DFT results

We ran HSE06 on In2LuAlS6 (indium lutetium aluminum sulfide) (R3, #146) (same cell size and shape as Y2LuAlS6) and found that its calculated smallest direct gap is 2.262 eV.
We ran HSE06 on SrCuBiSe3 (strontium copper bismuth selenide) (P21/m, #11) and found that its calculated smallest direct gap is 1.552 eV.
We ran HSE06 on YScIn2N4 (yttrium scandium indium nitride) (R3m, #160) and found that its calculated smallest direct gap is 2.481 eV.
We ran M05 on InAl2PAs2 (I-4m2, #119) and found that its calculated smallest direct gap is 2.901 eV.